1. MnTa2NbS8 in Pmm2: r2SCAN+rVV10 average volume per atom 19.1 Å³/atom
2. Cu1 K1 Mn1 Te3 in P21/m, No. 11: r2SCAN+rVV10 average volume per atom 28.0 Å³/atom
3. K2Au2UTe4 in C2/m: r2SCAN+rVV10 average volume per atom 30.9 Å³/atom
4. As1 Ba1 Cd1 P1 Sr1 in Cmc21, No. 36: r2SCAN+rVV10 average volume per atom 29.2 Å³/atom